First-principles data

tetragonal BaCaCuBiO5 [P4mm], nitrogen on the oxygen site (4-fold site), 1-in-20 replacement by r2SCAN meta-GGA => near-Fermi-level density of states (DOS, window half-width ≈ 0.4 eV) 0.152 states/eV per atom, degree of spin polarisation around EF -12.73 %
rhombohedral Zr2AlC [R-3m] by HSE06 hybrid DFT => near-Fermi-level density of states (DOS, window half-width ≈ 0.4 eV) 0.271 states/eV per atom
TiV2MoO6 [R3], Ta substituting for Ti, 1 in 4 by WC (remark: doubtful) => total magnetic moment per cell 9 Bohr magnetons, max. atomic spin moment ms 1.754 Bohr magnetons
cubic double perovskite strontium aluminum tantalate, gallium on the aluminum site, 1-in-4 replacement by r2SCAN+rVV10 (remark: doubtful: it includes the strain energy of another functional's geometry) => substitution energy E_sub 3.40 eV
HgZn2S3 [P21], (110) surface, 7.6 Å film by r2SCAN+D3(BJ) => conduction band minimum below the vacuum level 4.03 eV
rhombohedral Ni2AuSn4 [R-3m], zinc on the nickel site, 1-in-8 replacement by AM05 => near-Fermi-level density of states (DOS, window half-width ≈ 0.4 eV) 0.392 states/eV per atom
triclinic ordered Zr4Zn0.5Cd1.5O [P1] by vdW-DF-cx (remark: doubtful: it includes the strain energy of another functional's geometry) => formation energy -0.92 eV/atom
TlF [Pbcm], sheet, 2 layers by HSE06@PBE => calculated band gap 4.05 eV
orthorhombic ordered Zr2.5Ti1.5AuAg [Imm2] by PET-OMat-S (machine-learned potential) => shear modulus (VRH average) 38.98 GPa, polycrystalline Young's modulus (Hill) 104.1 GPa, highest Γ-point phonon frequency of the simulation cell 239.1 1/cm, excess enthalpy over a mechanical mixture of P4/mmm Zr4AuAg and P4/mmm Ti4AuAg 25.51 meV/atom, isotropic Poisson ratio (VRH) 0.336, polycrystalline longitudinal sound velocity 4.330 km/s
orthorhombic silica [Cmc21], fluorine on the oxygen site (site 2 of 5), 1-in-16 replacement by r2SCAN meta-GGA => total magnetic moment per cell 1 Bohr magnetons, max. atomic spin moment ms 0.081 Bohr magnetons
SiGe [R3m], neutral Si vacancy (site 8 of 8), 48-atom cell, Si-rich by r2SCAN meta-GGA (remark: doubtful) => energy of formation 2.84 eV
rhombohedral ordered In0.75Al0.25As [R-3m], tin on the indium site (site 2 of 2), 1-in-12 replacement by DFT-LDA (remark: doubtful: it includes the strain energy of another functional's geometry) => substitution energy E_sub 0.03 eV
(100) tetragonal TaMo6 surface [I4/mmm], slab thickness = 4.7 Å by HSE06 hybrid DFT => near-Fermi-level density of states (DOS, window half-width ≈ 0.2 eV) 0.664 states/eV per atom
Sr2Pt4Ga3Bi [C222], Li substituting for Ga (4-fold site), 1 in 9 by PET-OMat-S (machine-learned potential) => substitution energy E_sub -0.51 eV
trigonal BaRhBiO6 [P312], neutral barium self-interstitial, 27 atoms/cell by r2SCAN meta-GGA => largest displacement magnitude among host-lattice atoms 0.425 Å
monoclinic ordered In0.375Ga0.125Al0.5Sb0.375As0.625 [Pm] by vdW-DF2 => volume per atom 30.4 Å3/atom
monoclinic ordered TiBr0.5Cl1.5I [Pm] by r2SCAN+D3(BJ) (remark: doubtful: it includes the strain energy of another functional's geometry) => formation energy -1.63 eV/atom
TiCo2Al3 [P4/mmm] by DFT-LDA => near-Fermi-level density of states (DOS, window half-width ≈ 0.2 eV) 0.526 states/eV per atom
trigonal RbSe [P31m], tellurium on the selenium site (site 2 of 2), 1-in-18 replacement by ωB97X => calculated maximum gap around the Fermi energy 6.235 eV, calculated HOMO-LUMO gap 6.235 eV
(100) tetragonal LaCoNiAs2 surface [I-4m2], slab thickness = 6.1 Å by HSE06 hybrid DFT (remark: doubtful) => electron work function 3.74 eV
trigonal NbW2 [P-3m1], neutral vacancy on the tungsten sublattice (next to 3 Nb and 5 W), 36 atoms/cell by r2SCAN meta-GGA => near-Fermi-level density of states (DOS, window half-width ≈ 0.4 eV) 0.571 states/eV per atom
Pd2AuBi, (110) film, thickness ≈ 9 Å, Cu substituted for the outermost Au by DFT-LDA (remark: doubtful) => near-Fermi-level density of states (DOS, window half-width ≈ 0.2 eV) 0.481 states/eV per atom
VPd3 [P63/mmc] by PBEsol+DMFT => long-time d-shell moment in the paramagnet (maximum over sites) 1.410 Bohr magnetons, largest unscreened (instantaneous) d-shell local moment 2.325 Bohr magnetons
monoclinic MgZnGaPN4 [Pc] by DFT (PBEsol) => ⟨ε∞⟩ 5.092, n_avg (long-wavelength limit, mean over directions) 2.257
(010) orthorhombic BaAg5Ga2 surface [Immm], slab thickness = 3.8 Å by DFT (PBEsol) (remark: doubtful) => electron work function 3.76 eV
trigonal Co7Cu3 [P3m1] by MVS => near-Fermi-level density of states (DOS, window half-width ≈ 0.4 eV) 0.719 states/eV per atom, degree of spin polarisation around EF -63.45 %, max. atomic spin moment ms 1.834 Bohr magnetons
monoclinic TaMo3Si2Ge6 [Pm] by HISS => near-Fermi-level density of states (DOS, window half-width ≈ 0.4 eV) 0.156 states/eV per atom
rhombohedral RbScIn2Cl6 [R3] by HSE06 hybrid DFT => calculated maximum gap around the Fermi energy 3.875 eV, calculated HOMO-LUMO gap 3.875 eV
rhombohedral MgNi2AsO6 [R3] by PBEsol+DMFT => long-time d-shell moment in the paramagnet (maximum over sites) 1.690 Bohr magnetons, largest unscreened (instantaneous) d-shell local moment 1.820 Bohr magnetons
IrCo3Ag3Cu [P-4m2], neutral Cu-on-Ir antisite, 32-atom cell, from the pure elements by r2SCAN meta-GGA (remark: doubtful: it includes the strain energy of another functional's geometry) => energy of formation -0.86 eV
cubic SrCu3O4 [Pm-3n], gallium on the copper site, 1-in-12 replacement by BEEF-vdW => near-Fermi-level density of states (DOS, window half-width ≈ 0.4 eV) 0.410 states/eV per atom
(110) tetragonal Ca3Pd2Au surface [P4/mmm], slab thickness = 9.9 Å by HSE12 (remark: doubtful: it includes the strain energy of another functional's geometry) => surface energy σ 0.65 J m-2